Computed values

Q: What does r2SCAN+rVV10 give for tetragonal BaSe<sub>4</sub>TiZn (P4/nbm, tetragonal)?
A: The nearest neighbours (Ti–Se) is 2.40 Å, the nearest neighbours (Zn–Se) is 2.45 Å and the nearest neighbours (Ba–Se) is 3.40 Å.

Task: estimate the r²SCAN result for Hf3Rh (P4/mmm).
Answer: nearest neighbours (Hf–Rh) 2.82 Å and nearest neighbours (Hf–Hf) 3.09 Å

Task: estimate the r2SCAN+rVV10 result for Cs3NaCu2Cl6 (P-3m1).
Answer: nearest neighbours (Cu–Cl) 2.20 Å, nearest neighbours (Na–Cl) 2.75 Å, nearest neighbours (Cs–Cu) 3.33 Å and nearest neighbours (Cs–Cl) 3.38 Å

Q: What does r²SCAN give for monoclinic Cu<sub>5</sub>Mn (C2/m, monoclinic)?
A: The nearest neighbours (Cu–Cu) is 2.54 Å and the nearest neighbours (Mn–Cu) is 2.56 Å.

Q: What does r²SCAN give for monoclinic In<sub>8</sub>Sn<sub>2</sub>Zn (C2/m, monoclinic)?
A: The nearest neighbours (Zn–In) is 2.82 Å and the nearest neighbours (In–Sn) is 3.11 Å.

Q: What does r²SCAN give for CaMgAu (P-62m)?
A: The nearest neighbours (Mg–Au) is 2.83 Å and the nearest neighbours (Ca–Au) is 3.09 Å.

Q: What does r2SCAN+U give for hexagonal BaFe<sub>2</sub>O<sub>4</sub> (P6<sub>3</sub>22, hexagonal)?
A: The nearest neighbours (Fe–O) is 1.84 Å and the nearest neighbours (Ba–O) is 2.87 Å.

Task: estimate the r2SCAN+rVV10 result for triclinic C<sub>14</sub>H<sub>12</sub>O<sub>2</sub>S<sub>2</sub> (P-1, triclinic).
Answer: nearest neighbours (C–H) 1.08 Å, nearest neighbours (C–C) 1.39 Å and nearest neighbours (O–S) 1.49 Å